Crystal & Symmetry & Case & Method & Remark & Result \\
\hline
single Co atom on free-standing pristine h-BN monolayer & - & - & r²SCAN+rVV10 & not checked against measurements; assumes that the spin changes freely & out-of-plane migration barrier through the layer from the landing site 5.49 eV \\
reaction Ru(Me-amd)* + H* → Ru* + HMe-amd* on Ru/Si-terminated CsCl-type RuSi(110) & - & HMe-amd: N,N'-dimethylacetamidine, Me-amd: N,N'-dimethylacetamidinate & r²SCAN+rVV10//rev-vdW-DF2 & the same calculation in rev-vdW-DF2 missed its lab check; only an estimate, as no saddle converged & energy barrier measured from the isolated adsorbed reactants 1.22 eV \\
beta-Ga₂O₃ & - & C–N defect pair (C_O–N_O), O site (3 × Ga, 1.84–1.94 Å), q = +3 & DFT (r2SCAN) & such values missed their lab check & defect-induced change in the 1s binding energy of one oxygen atom 1.7 Å from the center of the defect (initial-state model, relative to the perfect crystal) 2.93 eV; defect-induced change in the 1s binding energy of one oxygen atom 2.8 Å from the center of the defect (initial-state model, relative to the perfect crystal) 0.73 eV; defect-induced change in the 1s binding energy of one oxygen atom 3.1 Å from the center of the defect (initial-state model, relative to the perfect crystal) 0.89 eV; defect-induced change in the 1s binding energy of one oxygen atom 3.4 Å from the center of the defect (initial-state model, relative to the perfect crystal) 1.01 eV; defect-induced change in the 1s binding energy of one oxygen atom 3.5 Å from the center of the defect (initial-state model, relative to the perfect crystal) 1.34 eV; defect-induced change in the 1s binding energy of one oxygen atom 3.6 Å from the center of the defect (initial-state model, relative to the perfect crystal) 1.57 eV \\
2H-AlN & - & O substitutional on N (O_N), minimum-energy configuration at every charge state & DFT (r2SCAN) & not checked against measurements & relaxation volume (charge state +1, electron reservoir at the VBM) -0.7 Å^3; relaxation volume in charge state +1 with the Fermi level at the conduction band minimum 6.1 Å^3; ∂E^f/∂ε_biax, (001) plane, tensile ε > 0, q = +1, E_F = VBM 108 meV/%; dE_f/dε (uniaxial stress ∥ [100], tensile ε > 0, q = +1, E_F = E_VBM) 39 meV/% \\
InGaZnO4 & P2/m & vacancy of In next to interstitial H, Ga and Zn ordered in rows, charge -2, Cs symmetry, atom: the defect's H, with 1 O as neighbours & DFT (r2SCAN) & - & Einstein wavenumber ν̃_E in the stiffest direction with the remaining atoms held fixed 3485 cm-1; middle principal Einstein frequency of the atom with the rest of the lattice held fixed 805 cm-1; lowest principal Einstein frequency of the atom with the rest of the lattice held fixed 795 cm-1 \\
gaseous Mo(OEt) & - & name: ethoxomolybdenum & r²SCAN-D4//ωB97X-D3(BJ) & not checked against measurements; an electronic state is unsure & vertical ionization potential 7.26 eV \\
a free-standing (111) film of 8 cation layers cut from polar orthorhombic (Pca21) HfO2 & - & polar axis c, with 1 × (OH⁻ added on the positive face and H⁺ added on the negative face) per 45 Å² cell & one-shot HSE06 on r²SCAN+rVV10 orbitals and geometries & not checked against measurements & surface formation energy (mean of both faces, relative to the crystal and free H2O at 0 K) 0.97 J/m^2; relative energy ΔE taking the bulk m-phase (P21/c) and isolated H₂O at 0 K as zero 241.7 meV per cation; energy of the parent bulk crystal relative to the bulk monoclinic (P21/c) phase 71.9 meV per cation; E(products) − E(reactants) per pair of charges put on the faces when the bare slab takes up H₂O -2.714 eV \\
Ru & P6₃/mmc & ledge along [1̄21̄0] on the (101̄0)-oriented surface, one-layer step derived from non-reconstructed vicinal (404̄1), 16.9 Å terraces capped by a narrowly spaced plane pair, energetically preferred edge termination at the PBEsol level, its lowest-coordination site being Ru with 8 nearest neighbors & LDA on rescaled PBEsol geometries & such dipoles came out smaller than the few measured ones & step dipole per period along the edge (positive values lower the work function) -0.026 D \\
initially bare Si(100), with buckled dimers (p(2×2)), then modified (added F: 16.9 per nm²) & - & recoil ejection of SiF3 from the surface, kick along the outward normal to the group SiF3 as a whole, which has 1 Si-Si bond to the surface and whose Si lies 0.67 Å below the highest atom, 1.18 nm² cell at 0 K & DFT (r2SCAN) & - & length of its Si-Si bond to the surface (before the kick) 2.37 Å; mean Si-F bond length within the group (before the kick) 1.58 Å; net Bader (AIM) charge on the group in the pre-recoil state -0.16 e \\
one Fe atom on free-standing monolayer h-BN with a four-atom hole (one N and its three neighbours) whose 6 rim atoms are replaced by O & - & - & rev-vdW-DF2 on r²SCAN+rVV10 geometries & the same calculation in r2SCAN+rVV10 missed its lab check & depth of the deepest binding site below the free-atom energy (positive if bound) 0.45 eV; transition-state energy for penetration relative to the free atom 0.14 eV; ΔE at the most stable site, relative to an adatom on the defect-free sheet -0.16 eV; energy change from an adatom on the pristine sheet to the transition state for crossing the sheet 0.44 eV \\
bare Mo(110) & - & O atom (bonded to C and Si, and to Mo of the surface; one of 2 alike) of intact adsorbed Si(OEt)4, coverage 0.89 per nm² & r²SCAN+rVV10 & partly dissociated, with a bond stretched by over 18% & d_O-C 1.43 Å; d_O-Si 1.77 Å; O(adsorbate)-Mo(surface) bond distance 2.18 Å; height relative to the topmost heavy atom of the surface before adsorption 2.3 Å \\
β-Si₃N₄ & P6₃/m & Cr substitutional on Si (Cr_Si), charge 0, spin 1, about Cs symmetry, nucleus: N with 2 Si at 1.73 Å and 1 Cr at 1.83 Å, 1.83 Å from the atom with the most spin & hybrid DFT (HSE06) & - & a_iso(¹⁴N) -5.79 MHz; axial part b of the ¹⁴N hyperfine interaction (A∥ = a_iso + 2b) -0.57 MHz; quadrupolar coupling constant C_Q for nitrogen-14 -1.59 MHz; nuclear quadrupole coupling asymmetry η 0.14; atomic spin population (Voronoi partitioning) 0.011 electrons; s-projected spin magnetization within the atom's PAW sphere -0.004 electrons \\